Simulation summary

Task: estimate the DFT (r2SCAN) result for LaBiAl2S6 in Pmn21.
Answer: net magnetic moment 0.00 μB per atom

Task: estimate the DFT (r2SCAN) result for KIrO2 in R-3m.
Answer: shear modulus 80 GPa and Young's modulus 201 GPa

Q: What does G₀W₀@HSE06 (with r2SCAN's spin-orbit coupling added) give for WO3 in No. 167 (start: HSE06)?
A: The least direct gap by G0W0 from HSE06 with spin-orbit coupling is 2.11 eV and the excess of the least direct gap over the band gap by G0W0 from HSE06 with spin-orbit coupling is 0.03 eV.

Task: estimate the QSGW result for chalcopyrite CdGeAs2.
Answer: least direct gap by QSGW 0.65 eV
Experimentally, CdGeAs2 (I-42d) has a band gap of 0.54 eV (chalcopyrite).

Q: What does DFT (r2SCAN) give for ErMn2H6 in No. 216?
A: The formation energy is -0.40 eV per atom.

Q: What does DFT (r2SCAN) give for KSnSb in No. 186 (temperature: 300)?
A: The lattice thermal conductivity along c at 300 K by the Boltzmann equation in r2SCAN is 1.37 W/(m K).

Task: estimate the DFT (r2SCAN) result for the (211) surface of MgCoB4 in Pbam (no spin).
Answer: surface energy 2.17 J/m²

Task: estimate the DFT (r2SCAN) result for a (001) slab of YbNiSi2 in No. 63 (non-spin-polarized).
Answer: work function 4.16 eV

Q: What does DFT (r2SCAN) give for ScHS in No. 194?
A: The net magnetic moment is 0.00 μB per atom.

Task: estimate the DFT (PBEsol) result for MoTc2Si in P4/mmm.
Answer: formation energy -0.25 eV per atom

Q: What does DFT (r2SCAN) give for orthorhombic-I TiO2?
A: The bulk modulus is 248 GPa.
In experiments on TiO2 (tetragonal), the bulk modulus is 206 GPa (polycrystal, 293 K, isotropic average from single-crystal data).

Q: What does DFT (r2SCAN) give for SnP in I4mm?
A: The logarithmic mean energy of the phonons that couple in r2SCAN is 18.0 meV, the London penetration depth without defects in r2SCAN is 31 nm, the coherence length without defects in r2SCAN is 8742 nm and the product of λ and the phonons' mean square energy in r2SCAN is 189 meV².

Task: estimate the Boltzmann transport at a constant relaxation time (r2SCAN's bands fitted to HSE06's, with spin-orbit coupling) result for Tl3InTe4 in No. 121 (temperature: 600, bands: hse06).
Answer: Seebeck coefficient without doping at 600 K -167 μV/K

Task: estimate the r2SCAN+U result for HfTiVO6 in No. 102.
Answer: density 6.31 g/cm³ and energy above competing phases 55 meV/atom

Task: estimate the DFT (r2SCAN) result for Na6Lu8O12(O2)3 in No. 14.
Answer: formation energy -2.79 eV per atom

Q: What does vdW-DF-cx give for ThOBr2 in R3m?
A: The density is 6.75 g/cm³ and the energy above competing phases is -30 meV/atom.